Fe<sub>8</sub>NiGa<sub>3</sub> (C2) (dopants far apart) was studied in PBEsol (remark: doubtful: the cells may differ in a second way, such as a distortion that only some of them made, so their differences needn't come from the stated change), where its pair association energy (negative favors association) equals -0.045 eV. Within HISS, the (110) surface of CoNi4 (I4/m) (7.8 Å film) (remark: doubtful: the cells may be in different spin or electronic states, so their differences needn't come from the stated change) is found to have an E<sub>vac</sub> − E<sub>F</sub> of 3.93 eV. Within r2SCAN+D4, Ca10N4SeS3 (P1) is found to have a mixing energy relative to Ca<sub>5</sub>N<sub>2</sub>Se<sub>2</sub> and Ca<sub>5</sub>N<sub>2</sub>S<sub>2</sub> in the C2/m structure of 1.432 meV atom⁻¹. Within MACE-MPA-0 (machine-learned potential), CaYO<sub>4</sub> (Cm) is found to have a K<sub>0</sub> of 94 GPa. Within r²SCAN, the neutral point defect I<sub>i</sub> in Cs<sub>4</sub>ClI<sub>3</sub> (Cmmm) (32-site supercell) (remark: doubtful: the cell, or its vacuum, may be too small for this result) is found to have a greatest distance moved by any host atom of 3.688 Å. MnCu<sub>3</sub>Al<sub>6</sub>(11-20) (P3m1) (slab thickness = 6.1 Å) was studied in PBEsol, where its net magnetic moment μ equals 0.29 Bohr magnetons per atom. Within PBEsol, the (010) surface of Ba2ThAg2Se5 (C2/m) (6.5 Å film) is found to have a surface energy γ of 0.77 J/m2. Within PBEsol, the point defect F<sub>O</sub> (next to 3 Na, 2 Ni and 1 Pb) in Na<sub>2</sub>NiPbO<sub>4</sub> (P2/m) (6.25% F-doped) is found to have a total magnetic moment per cell of 8.944 Bohr magnetons and a highest spin magnetic moment among all atomic sites of 1.589 Bohr magnetons. V<sub>2</sub>CoPd(110) (P4/mmm) (slab thickness = 7.4 Å) was studied in PBEsol, where its E<sub>vac</sub> − E<sub>F</sub> equals 4.41 eV. Within PBEsol, Fe<sub>2</sub>Ir<sub>3</sub>Zn(101) (P4/mmm) (slab thickness = 10.4 Å) is found to have an electronic DOS in a window of about ±0.2 eV centered on the Fermi energy of 1.025 states/eV per atom, a spin polarization around the Fermi energy of -1.69 % and a highest spin magnetic moment among all atomic sites of 2.815 Bohr magnetons. Within HSE06, sphalerite-type cadmium selenide is found to have a hole conductivity effective mass (directional harmonic mean) of 0.256 m0. Experimentally, CdSe (P63mc) has a hole mass of 0.6 m_e (density-of-states). Hg<sub>3</sub>S<sub>2</sub>Se (Cc) was studied in PBEsol, where its formation energy per atom equals -0.20 eV/atom. ScTaO<sub>4</sub> (scandium tantalate) (Pmn2<sub>1</sub>) was studied in HSE06, where its V/N equals 19.4 A^3/atom. Within r²SCAN, the point defect Cu<sub>Ga</sub> in MnGaGe (P4/nmm) (site fraction 1/8) is found to have an electronic DOS in a window of about ±0.4 eV centered on the Fermi energy of 0.338 states/eV per atom, a spin polarization around the Fermi energy of 15.68 %, a total magnetic moment per cell of 16.92 Bohr magnetons and a highest spin magnetic moment among all atomic sites of 2.320 Bohr magnetons. EuFe<sub>5</sub> (P6/mmm) was studied in PBEsol, where its net magnetic moment μ equals 2.56 Bohr magnetons per atom. The neutral point defect Al<sub>As</sub> (site 2 of 2) in GaAl<sub>2</sub>N<sub>2</sub>As (P1) (relative to the pure elements, supercell of 24 atoms) was studied in r2SCAN+SOC (remark: doubtful: it includes the strain energy of another functional's geometry), where its formation enthalpy equals 3.23 eV. Within PBEsol, a neutral Al vacancy in TiNbCo5Al (P4/mmm) (32-atom cell) is found to have an electronic DOS in a window of about ±0.4 eV centered on the Fermi energy of 0.781 states/eV per atom, a spin polarization around the Fermi energy of -27.51 %, a total magnetic moment per cell of 5.151 Bohr magnetons and a highest spin magnetic moment among all atomic sites of 0.850 Bohr magnetons. The neutral point defect V<sub>Ag</sub> (site 2 of 2) in AgH<sub>2</sub>SO<sub>5</sub> (P-1) (36-site supercell) was studied in r²SCAN, where its total magnetic moment per cell equals 1 Bohr magnetons and its highest spin magnetic moment among all atomic sites equals 0.459 Bohr magnetons. Within r²SCAN, Ca<sub>8</sub>PN<sub>4</sub>(001) (F-43m) (slab thickness = 5.2 Å) is found to have an electronic DOS in a window of about ±0.2 eV centered on the Fermi energy of 0.219 states/eV per atom. La<sub>2</sub>PtAs(001) (Cmcm) (slab thickness = 8.7 Å) was studied in r²SCAN, where its E<sub>vac</sub> − E<sub>F</sub> equals 2.93 eV. PdZn<sub>7</sub> (Fm-3m) was studied in LDA, where its electronic DOS in a window of about ±0.4 eV centered on the Fermi energy equals 0.256 states/eV per atom. The neutral point defect V<sub>Sc</sub> in ScTaRuIr (F-43m) (32-site supercell) was studied in r2SCAN+SOC, where its electronic DOS in a window of about ±0.4 eV centered on the Fermi energy equals 0.724 states/eV per atom. The point defect Au<sub>Si</sub> in zinc-blende SiGe (F-43m) (6.25% Au-doped) was studied in r²SCAN, where its unit cell dimension a equals 5.559 Å, its doped-site bond distance d<sub>avg</sub>, averaged over the 4 nearest neighbours equals 2.485 Å and its ΔV<sub>atom</sub>/V<sub>atom</sub> equals 0.856 %. Within r²SCAN, La<sub>2</sub>Ni<sub>2</sub>Ga(010) (C2/c) (slab thickness = 5.5 Å) is found to have an electronic DOS in a window of about ±0.2 eV centered on the Fermi energy of 0.733 states/eV per atom. Within LDA, the point defect Co<sub>Fe</sub> in RuFeSi (Cmcm) (25% Co-doped) is found to have an electronic DOS in a window of about ±0.4 eV centered on the Fermi energy of 1.008 states/eV per atom, a spin polarization around the Fermi energy of -19.04 %, a total magnetic moment per cell of 5.876 Bohr magnetons and a highest spin magnetic moment among all atomic sites of 1.552 Bohr magnetons. Within rev-vdW-DF2+U, PrMnSi (P4/nmm) is found to have a calculated energy gap of 0.00 eV. WVO<sub>4</sub> (Pmn2<sub>1</sub>) was studied in r2SCAN+rVV10, where its net magnetic moment μ equals 0.36 Bohr magnetons per atom. Within B1WC, Ta4Co5Sb5 (I-4) is found to have a calculated widest gap in the density of states around E<sub>F</sub> of 1.805 eV and a calculated E<sub>LUMO</sub> − E<sub>HOMO</sub> of 1.805 eV. Within HSE03, InGaAl₃P₅ (112̄0) (R3m, rhombohedral) (5.9 Å thick film) is found to have a calculated lowest direct bandgap of 1.071 eV. Within TPSS, AcHO<sub>2</sub> (P2<sub>1</sub>/m) is found to have an effective mass of electrons of 0.39 m0. A neutral Ni-on-Sc antisite in ScNi2Ga (Fm-3m) (32-atom cell, from the pure elements) was studied in LDA (remark: doubtful: it includes the strain energy of another functional's geometry), where its formation enthalpy equals 1.94 eV. LaY<sub>2</sub>B<sub>6</sub> (R-3m) was studied in HSE06, where its V/N equals 12.7 A^3/atom.